First-principles data

r2SCAN+U+rVV10 predicts that KAgCrBr6 in P312 has an electric field gradient (EFG) Vzz at potassium nuclei of -0.72 ×10²¹ V/m², a potassium electric field gradient (EFG) asymmetry parameter of 0.00, a magnitude of the K quadrupole coupling constant of 1.05 MHz, a frequency of the uppermost K NQR line of 0.523 MHz, an electric field gradient (EFG) Vzz at silver nuclei of 0.00 ×10²¹ V/m² and an electric field gradient (EFG) Vzz at chromium nuclei of 0.02 ×10²¹ V/m².
r2SCAN + SOC predicts that KScGe2Br8 in P-1, triclinic has a spin-orbit-induced spin splitting in the valence band of 0.00 meV, a valence-band spin-splitting constant of 0.00 eV Å, a spin-orbit-induced spin splitting in the conduction band of 0.00 meV and a k-linear conduction-band spin-splitting coefficient of 0.00 eV Å.